Task: estimate the HSE result for the (010) surface of ZnGePAs (space group Cc) (11.8 Å film).
Answer: surface energy 0.74 J/m2

Q: What does WC give for the (101) facet of Ta$_6$Mo (space group I4/mmm, No. 139) (thickness t = 9.6 Å) (remark: doubtful: it includes the strain energy of another functional's geometry)?
A: The surface energy is 3.15 J/m2.